Simulation summary

compound  symmetry  system  lab value  functional  remark  result
Cu2WCl6  R3  -  -  rev-vdW-DF2  doubtful: a missing or small moment may come from starting with too little spin, or none  computed band gap 0.0 eV
ZrTiSi2Se2  P4mm  -  -  PET-MAD-S 1.6 (machine-learned potential)  -  bulk modulus 84 GPa
strontium bismuth niobium oxide Sr2BiNbO6  C2/m  -  -  DFT (r2SCAN)  -  hole mass (harmonic mean over directions) 0.457 m_e; shear modulus (Hill average) 51.87 GPa; Young's modulus (Hill average) 138.2 GPa; Poisson's ratio (Hill average) 0.332; longitudinal speed of sound in a polycrystal 5.667 km/s
lanthanum erbium lithium silicide LaErLi2Si2  P-3m1  -  -  DFT (r2SCAN)  -  volume 21 Å³ per atom
intermetallic YZnAl  P63/mmc  biaxial ε_∥ = -3.6%, (0001) plane  -  N12-SX  doubtful: the average over energy may be far from the value at the Fermi level itself, and can even change the other way  density of states within about 0.2 eV of the Fermi level 0.419 states/eV per atom
Zr4NiPtGe2Si2  Cm  -  -  DFT-PBEsol  -  computed band gap 0.0 eV
Sn2HfO4  P42/mbc  -  -  hybrid DFT (HSE06)  -  computed band gap 2.7 eV
P2AsSe2  C2/m  -  -  r2SCAN+D3(BJ)  -  mean distance from the P site to its first shell of neighbours 2.475 Å
molybdenum chromium titanium nitride Mo2CrTiN4  P-3m1  -  -  r2SCAN+rVV10  -  energy of formation -0.9 eV per atom
Zr4TiSe5  C2/m  -  -  SevenNet-0 (machine-learned potential)  -  volume 21 Å³ per atom
intermetallic Mn3Co2Ni7  Pmmm  under 4 GPa  -  DFT-PBEsol  -  longest distance from Mn to its first shell of neighbours 2.475 Å; change in volume -1.925 %
iridium silicide Ir2Si  P-62m  -  -  DFT-PBEsol  -  energy of formation -0.3 eV per atom
rubidium copper germanide RbCuGe2  P42/mmc  -  -  MACE-MPA-0 (machine-learned potential)  -  lowest optical phonon at the zone centre (negative if imaginary) -102.7 cm⁻¹
yttrium gallium germanide YGaGe  P63/mmc  keeping the YSiGe lattice  -  DFT (LDA)  doubtful  density of states within about 0.2 eV of the Fermi level 0.309 states/eV per atom
oxygen (O)  I4/mmm  under 4 GPa  O2 (solid) at ambient pressure: density = 1.512 g/cm³ (30 K)  r2SCAN+D3(BJ)  -  lattice constant a 2.309 Å; lattice constant c 7.080 Å; density 2.816 g/cm³; change in volume -8.646 %
intermetallic VNb  Pmm2  -  -  DFT-PBEsol  -  volume 15 Å³ per atom